Calculations on intermetallic Sr2MgPd4Sn3 in P-4m2 with r2SCAN yield a spectral extent of optical hyperbolicity of 0.00 eV and an average imaginary part of the interband relative permittivity (800–2500 nm) of 33.